Calculated properties

Compound & Case & Theory & Remark & Result \\
\hline
one silver atom on an unsupported, defect-free monolayer of 1H-MoS2 & at the saddle point for penetration through the sheet & r2SCAN+rVV10 & - & distance from the sheet's mid-plane 0.00 Å; Ag Bader charge 0.19 e; Hirshfeld atomic spin moment, Ag 0.05 μ_B; net spin moment 1 μ_B; minimum Ag–S separation 2.37 Å; minimum Ag–Mo separation 2.44 Å \\
one tantalum atom on an unsupported, defect-free monolayer of 1H-WSe2 & at the lowest-energy site & r2SCAN+rVV10 & a lower state that displaces an atom of the sheet isn't counted & distance from the sheet's mid-plane 1.67 Å; Ta Bader charge 1.14 e; Hirshfeld atomic spin moment, Ta 0.24 μ_B; net spin moment 1 μ_B; minimum Ta–W separation 2.42 Å; minimum Ta–Se separation 2.42 Å \\